[scalar-relativistic Hartree-Fock] an isolated pair of neutral P and W atoms, lowest electronic state found, relative to the separate atoms (remark: not checked against measurements): interaction energy (0.25 Å apart) = 10305.7 eV, interaction energy (0.3 Å apart) = 6561.6 eV, interaction energy (0.35 Å apart) = 4393.7 eV, interaction energy (0.4 Å apart) = 3054.6 eV, interaction energy (0.45 Å apart) = 2167.9 eV, interaction energy (0.5 Å apart) = 1558.7 eV
[scalar-relativistic r²SCAN] single gas-phase pair of neutral Ga and Tl atoms, lowest electronic state found, relative to the separate atoms (remark: not checked against measurements; lacks spin-orbit coupling, which matters here): interaction energy (1.8 Å apart) = 4.844 eV, interaction energy (2 Å apart) = 1.065 eV, interaction energy (2.2 Å apart) = -0.535 eV, interaction energy (2.4 Å apart) = -1.134 eV
[scalar-relativistic MP2] single gas-phase pair of neutral Pd and Cs atoms, lowest electronic state found, relative to the separate atoms (remark: not checked against measurements; less sure, as one determinant describes the pair poorly): interaction energy (0.7 Å apart) = 1140.6 eV, interaction energy (0.8 Å apart) = 705.5 eV
[scalar-relativistic ωB97M-V] single gas-phase pair of neutral P and Ru atoms, lowest electronic state found, relative to the separate atoms (remark: not checked against measurements): interaction energy (1.8 Å apart) = -2.305 eV, interaction energy (2 Å apart) = -2.981 eV
[scalar-relativistic LDA] single gas-phase pair of neutral Tc and Lu atoms, lowest electronic state found, relative to the separate atoms (remark: not checked against measurements): interaction energy (0.35 Å apart) = 10190.3 eV, interaction energy (0.4 Å apart) = 6965.9 eV, interaction energy (0.45 Å apart) = 4874.4 eV, interaction energy (0.5 Å apart) = 3419.7 eV, interaction energy (0.6 Å apart) = 1782.3 eV, interaction energy (0.7 Å apart) = 1002.7 eV
[scalar-relativistic Hartree-Fock] single gas-phase pair of neutral Ca and Ba atoms, lowest electronic state found, relative to the separate atoms (remark: not checked against measurements; the basis may hold a barely bound electron too tightly): interaction energy (0.6 Å apart) = 1067.4 eV
[scalar-relativistic ωB97M-V] single gas-phase pair of neutral Sc and Ru atoms, lowest electronic state found, relative to the separate atoms (remark: not checked against measurements): interaction energy (0.6 Å apart) = 908.2 eV, interaction energy (0.7 Å apart) = 525.7 eV, interaction energy (0.8 Å apart) = 298.8 eV, interaction energy (0.9 Å apart) = 172.9 eV, interaction energy (1 Å apart) = 101.7 eV, interaction energy (1.1 Å apart) = 59.82 eV
[scalar-relativistic ωB97M-V] an isolated pair of neutral B and Cu atoms, lowest electronic state found, relative to the separate atoms (remark: not checked against measurements): interaction energy (0.35 Å apart) = 817.5 eV, interaction energy (0.4 Å apart) = 587.5 eV, interaction energy (0.45 Å apart) = 429.9 eV, interaction energy (0.5 Å apart) = 315.7 eV, interaction energy (0.6 Å apart) = 170.1 eV, interaction energy (0.7 Å apart) = 93.14 eV
[scalar-relativistic ωB97M-V] single gas-phase pair of neutral Ag and Au atoms, lowest electronic state found, relative to the separate atoms (remark: not checked against measurements): interaction energy (0.9 Å apart) = 465.2 eV, interaction energy (1 Å apart) = 295.4 eV, interaction energy (1.1 Å apart) = 191.1 eV, interaction energy (1.2 Å apart) = 124.8 eV, interaction energy (1.3 Å apart) = 81.32 eV, interaction energy (1.4 Å apart) = 52.95 eV
[scalar-relativistic CCSD(T)] single gas-phase pair of neutral Li and Sc atoms, lowest electronic state found, relative to the separate atoms (remark: not checked against measurements): interaction energy (2.2 Å apart) = 0.366 eV, interaction energy (2.4 Å apart) = 0.153 eV
[scalar-relativistic ωB97M-V] an isolated pair of neutral Ti and Pt atoms, lowest electronic state found, relative to the separate atoms (remark: not checked against measurements): interaction energy (0.3 Å apart) = 9616.9 eV, interaction energy (0.35 Å apart) = 6432.4 eV, interaction energy (0.4 Å apart) = 4402.3 eV, interaction energy (0.45 Å apart) = 3091.5 eV, interaction energy (0.5 Å apart) = 2231.4 eV, interaction energy (0.6 Å apart) = 1235.2 eV
[scalar-relativistic LDA] an isolated pair of neutral K and Pt atoms, lowest electronic state found, relative to the separate atoms (remark: not checked against measurements; lacks spin-orbit coupling, which matters here): interaction energy (1.6 Å apart) = 5.573 eV, interaction energy (1.8 Å apart) = 0.020 eV, interaction energy (2 Å apart) = -1.977 eV, interaction energy (2.2 Å apart) = -2.617 eV
[scalar-relativistic LDA] an isolated pair of neutral Co and Zn atoms, lowest electronic state found, relative to the separate atoms (remark: not checked against measurements): interaction energy (0.25 Å apart) = 8519.4 eV, interaction energy (0.3 Å apart) = 5518.2 eV, interaction energy (0.35 Å apart) = 3783.1 eV, interaction energy (0.4 Å apart) = 2573.6 eV, interaction energy (0.45 Å apart) = 1761.9 eV, interaction energy (0.5 Å apart) = 1238.0 eV
[scalar-relativistic LDA] single gas-phase pair of neutral Ta and Au atoms, lowest electronic state found, relative to the separate atoms (remark: not checked against measurements; lacks spin-orbit coupling, which matters here): interaction energy (1.8 Å apart) = 3.503 eV, interaction energy (2 Å apart) = -1.282 eV, interaction energy (2.2 Å apart) = -3.016 eV
[scalar-relativistic MP2] single gas-phase pair of neutral Ar and Sc atoms, lowest electronic state found, relative to the separate atoms (remark: not checked against measurements): interaction energy (3 Å apart) = 0.203 eV, interaction energy (3.25 Å apart) = 0.113 eV, interaction energy (3.5 Å apart) = 0.055 eV
[scalar-relativistic Hartree-Fock] single gas-phase pair of neutral K and Rb atoms, lowest electronic state found, relative to the separate atoms (remark: not checked against measurements): interaction energy (0.25 Å apart) = 7727.5 eV, interaction energy (0.3 Å apart) = 5057.7 eV, interaction energy (0.35 Å apart) = 3515.4 eV, interaction energy (0.4 Å apart) = 2532.5 eV, interaction energy (0.45 Å apart) = 1798.3 eV, interaction energy (0.5 Å apart) = 1309.0 eV